Calculated properties

ordered W0.5Mo0.5 [Cmme]
functional: GGA-PBEsol
distance from tungsten to the furthest atom in its first coordination sphere: 2.734 Å

ordered Mg0.5Zn0.5WO4 [P2], +1% equibiaxial strain in (001)
functional: GGA-PBE
distance from tungsten to the furthest atom in its first coordination sphere: 2.167 Å
out-of-plane strain normal to (001): -0.714 %

WMoP2I2 [Pmc21], at 1 GPa
functional: r2SCAN+D3(BJ)
distance from tungsten to the furthest atom in its first coordination sphere: 2.993 Å
volume change: -2.446 %

W-Mo compound WMo2 [Fmmm], +0.75% equibiaxial strain in (001)
functional: GGA-PBE
distance from tungsten to the furthest atom in its first coordination sphere: 2.765 Å
out-of-plane strain normal to (001): -0.654 %

tungsten molybdenum carbide (WMoC) [Pnc2]
functional: r²SCAN
distance from tungsten to the furthest atom in its first coordination sphere: 2.128 Å

Hf2WVO8 [C2/m], -2% biaxial strain in the (001) plane
functional: GGA-PBE
distance from tungsten to the furthest atom in its first coordination sphere: 1.999 Å
out-of-plane strain normal to (001): 2.424 %

ordered W0.5Mo0.5O3 [Pmm2], uniaxially strained by +1.5% along [001]
functional: GGA-PBEsol
distance from tungsten to the furthest atom in its first coordination sphere: 1.898 Å
average transverse strain: -0.225 %

ordered W0.25Mo0.75 [Pmma], uniaxially strained by +2.4% along [001]
functional: GGA-PBEsol
distance from tungsten to the furthest atom in its first coordination sphere: 2.760 Å
average transverse strain: -0.682 %

W-Mo compound W5Mo2 [Fmmm], +2.25% equibiaxial strain in (100)
functional: GGA-PBE
distance from tungsten to the furthest atom in its first coordination sphere: 2.787 Å
out-of-plane strain normal to (100): -1.430 %

Ta-W-Mo compound Ta2WMo2 [Fmmm], -1.5% equibiaxial strain in (001)
functional: GGA-PBEsol
distance from tungsten to the furthest atom in its first coordination sphere: 2.739 Å
out-of-plane strain normal to (001): 1.458 %

WMoN2 [Pmm2]
functional: GGA-PBEsol
distance from tungsten to the furthest atom in its first coordination sphere: 2.177 Å

W-Ru-Ir compound WRu4Ir [Amm2], uniaxially strained by -2.4% along [100]
functional: GGA-PBEsol
distance from tungsten to the furthest atom in its first coordination sphere: 2.784 Å
average transverse strain: 0.682 %

ordered W0.25Mo0.75S2 [Pmm2]
functional: r2SCAN+D3(BJ)
distance from tungsten to the furthest atom in its first coordination sphere: 2.403 Å

Nb-W compound NbW [Cmmm], uniaxially strained by +1.5% along [010]
functional: GGA-PBEsol
distance from tungsten to the furthest atom in its first coordination sphere: 2.793 Å
average transverse strain: -0.540 %

WMo4 [Fmmm], +2% biaxial strain in the (001) plane
functional: GGA-PBE
distance from tungsten to the furthest atom in its first coordination sphere: 2.800 Å
out-of-plane strain normal to (001): -1.756 %

Hf2WSiO8 [Pm], P = 3 GPa
functional: r²SCAN
distance from tungsten to the furthest atom in its first coordination sphere: 2.077 Å
volume change: -1.139 %